DFT (r2SCAN) gives the thallium barium tin telluride Tl₂BaSn₂Te₄ (space group C2/m) a lowest optical-branch frequency at the BZ center (negative for an imaginary mode) of 18.73 cm^-1.

DFT-PBEsol predicts that Mg2Si2P3Bi (space group C2) has a lowest optical-branch frequency at the BZ center (negative for an imaginary mode) of 71.32 cm^-1.

hybrid DFT (HSE06) predicts that Ag3HfF7 (space group Cm) has a lowest optical-branch frequency at the BZ center (negative for an imaginary mode) of 20.15 cm^-1.

PET-OMat-S (machine-learned potential) gives the Co-Au-Cu-Sn compound CoAu₂CuSn₂ (space group Immm) (-0.75% [100] uniaxial strain) (remark: not the ground state) a lowest optical-branch frequency at the BZ center (negative for an imaginary mode) of 50.92 cm^-1.

DFT-PBEsol gives the Sr-Pt-Al compound Sr₂PtAl (space group Amm2) a lowest optical-branch frequency at the BZ center (negative for an imaginary mode) of 59.97 cm^-1, a total EPC strength λ of 0.275 and an electronic mean free path at T = 300 K of 8.151 nm.

MACE-MPA-0 (machine-learned potential) gives BaIrSiO₆ (space group P312) a lowest optical-branch frequency at the BZ center (negative for an imaginary mode) of 78.28 cm^-1.

PET-OMat-S (machine-learned potential) gives LiInTe2 (space group P-3m1) (+1.5% uniaxial strain along [11-20]) a lowest optical-branch frequency at the BZ center (negative for an imaginary mode) of 74.43 cm^-1.

HISS gives CV₂ (space group P3̄m1) (+1.2% [112̄0] uniaxial strain) (remark: doubtful: the cells may differ in a second way, such as a distortion that only some of them made, so their differences needn't come from the stated change) a lowest optical-branch frequency at the BZ center (negative for an imaginary mode) of 260.6 cm^-1.

hybrid DFT (HSE06) predicts that B₂Al₄P₅As (space group P3m1) has a lowest optical-branch frequency at the BZ center (negative for an imaginary mode) of 61.86 cm^-1.

r²SCAN+D3(BJ) gives HfPtSe₃Te (space group P3m1) (under biaxial strain of +0.75% in the (0001) plane) a lowest optical-branch frequency at the BZ center (negative for an imaginary mode) of 21.71 cm^-1.

DFT-PBEsol gives the Ta-Cu compound Ta₃Cu₂ (space group I4/mmm) (4 GPa) a lowest optical-branch frequency at the BZ center (negative for an imaginary mode) of 102.5 cm^-1.

r²SCAN+D4 predicts that AgAlS2 (space group R-3m) has a lowest optical-branch frequency at the BZ center (negative for an imaginary mode) of 65.72 cm^-1, an average ε∞ of 6.412, a long-wavelength refractive index n∞ averaged over polarisation directions of 2.532 and a birefringence n∥ − n⊥ relative to the optic axis of 0.245. In experiments on AgAlS2 (chalcopyrite, I-42d), the refractive index is 2.3.

HSE06+D3 gives Mn2F3I (space group Cm) (remark: not the ground state) a lowest optical-branch frequency at the BZ center (negative for an imaginary mode) of -47.81 cm^-1.

DFT (r2SCAN) predicts that the Ti-Pd-Ni-Ga compound TiPdNiGa (space group F4̄3m) has a lowest optical-branch frequency at the BZ center (negative for an imaginary mode) of 87.45 cm^-1.

DFT (LDA) predicts that the Rb-Mg-Bi compound RbMgBi (space group P4/nmm) has a lowest optical-branch frequency at the BZ center (negative for an imaginary mode) of 51.48 cm^-1.

DFT (r2SCAN) predicts that the Al-Co-Pt compound AlCo₃Pt₂ (space group P2/m) (using the FeCo₃Pt₂ cell parameters) (remark: doubtful: the cells may differ in a second way, such as a distortion that only some of them made, so their differences needn't come from the stated change) has a lowest optical-branch frequency at the BZ center (negative for an imaginary mode) of -73.73 cm^-1.

DFT-PBEsol predicts that the iridium boride IrB (space group Cmcm) has a lowest optical-branch frequency at the BZ center (negative for an imaginary mode) of -175.9 cm^-1.

HSEsol gives the Ta-Cr compound Ta₅Cr (space group P4/mmm) a lowest optical-branch frequency at the BZ center (negative for an imaginary mode) of 33.87 cm^-1.

DFT (LDA) predicts that the tin selenide SnSe₂ (space group R3̄m) (using the ZrSe₂ cell parameters) has a lowest optical-branch frequency at the BZ center (negative for an imaginary mode) of 109.4 cm^-1.

PET-OMat-S (machine-learned potential) predicts that Ag2GeS2Te (space group Imm2) has a lowest optical-branch frequency at the BZ center (negative for an imaginary mode) of 39.20 cm^-1, an average lattice thermal conductivity at 300 K of 0.614 W m-1 K-1 and an isotopically pure lattice thermal conductivity κ_pure at 300 K, averaged over x, y and z of 0.616 W m-1 K-1.

DFT (LDA) predicts that PbSiO₃ (space group Pm3̄m) has a lowest optical-branch frequency at the BZ center (negative for an imaginary mode) of 142.3 cm^-1.

DFT (r2SCAN) gives ZnAlPO (space group Pca2₁) a lowest optical-branch frequency at the BZ center (negative for an imaginary mode) of 94.76 cm^-1, an average ε∞ of 6.415 and a long-wavelength refractive index n∞ averaged over polarisation directions of 2.533.

hybrid DFT (HSE06) gives B4N2AsP (space group Pm) (at 1.5 GPa) a lowest optical-branch frequency at the BZ center (negative for an imaginary mode) of 171.0 cm^-1.

SevenNet-l3i5 (machine-learned potential) gives the Ti-Ir-In compound Ti₃Ir₂In₃ (space group P6̄2m) a lowest optical-branch frequency at the BZ center (negative for an imaginary mode) of 48.75 cm^-1.